Calculated properties

Crystal	Symmetry	Case	Method	Result
tetragonal ScZr2TaO8	I-42m	-	hybrid DFT (HSE06)	calculated minimum vertical gap between the valence and conduction bands 5.79 eV
monoclinic Ba4Co2Fe2O9	P2	-	the learned potential PET-OMATPES, at its own relaxed structure and not DFT's	volume after relaxation with a machine learning potential 15.18 Å^3/atom; MLIP formation energy (MLIP-relaxed structures) -2.110 eV atom⁻¹; energy relative to competing phases from a machine-learning potential at its own optimized geometries 76 meV per atom
triclinic LiClO4·H2O	P1	-	hybrid DFT (HSE06)	calculated bandgap 8.08 eV
cubic Ta6Ni8Os8Si7	Fm-3m	no spin	DFT (r2SCAN)	density ρ 13.82 g/cm3; E_coh per atom 6.65 eV atom⁻¹; DOS at E_F 1.21 per eV per atom
LiEu2ZnIn2	P-6m2	-	DFT (r2SCAN)	magnetization M 0.00 μB per atom
zircon-type CeVO4	-	-	r²SCAN+U	heat of formation -3.19 eV atom⁻¹
tetragonal Mg3Ni2H12	P-4m2	-	DFT (r2SCAN)	heat of formation -0.11 eV atom⁻¹
K3AgO	Pm-3m	-	hybrid DFT (HSE06)	calculated minimum vertical gap between the valence and conduction bands 1.49 eV; density ρ 2.63 g/cm3; E_hull (compound itself excluded from the hull) 48 meV per atom